Crystal & Symmetry & System & Method & Result \\
\hline
Ti5Sn3 & P6_3/mcm & As incorporated on the Sn sublattice, 8.33% As & r²SCAN & density of states within about 0.4 eV of the Fermi level 0.820 states/eV per atom \\
CoFCl & P2_1/m & sheet, 2 layers & mTASK & computed band gap 2.72 eV \\
K2LiInAs2 & Cmce & (110) surface, 4.9 Å film & HSE12s & electron affinity 2.36 eV \\
TiSnPt2Se8 & P-1 & Sb incorporated on the Pt sublattice, 1 in 4 & rVV10 & substitution energy 0.63 eV \\